MgCdTe2 (P4/mmm) by PBEsol => DOS within ~0.2 eV of EF 0.248 states/eV per atom, average Fermi velocity 4.124 10⁵ m/s
laurionite (ClHOPb), [001], [010] shear strain component = +6.75% by GLLB-SC => calculated smallest direct gap 5.683 eV
C5Ta3W2 (Immm, orthorhombic), (001)-plane biaxial strain: -1% by PBE => cell volume per atom 10.8 Å3/atom
Al2CrMn (Fm-3m, cubic) by MACE-MPA-0 (machine-learned potential) => minimum optical phonon frequency ω_min at the Γ point (imaginary modes negative) 145.0 1/cm
Ag2H8SiZn (P3m1, trigonal) by LDA => DOS within ~0.4 eV of EF 0.132 states/eV per atom
BPt3Sc (Pm-3m, cubic) by r2SCAN => calculated energy gap 0.00 eV
InGa5Sc2N8 (P-42m) by MACE-MPA-0 (machine-learned potential) => minimum optical phonon frequency ω_min at the Γ point (imaginary modes negative) 97.63 1/cm
GaNbO6Pb2 (P4/mmm, tetragonal) by PBE (remark: doubtful) => conduction-band effective mass 0.43 m_e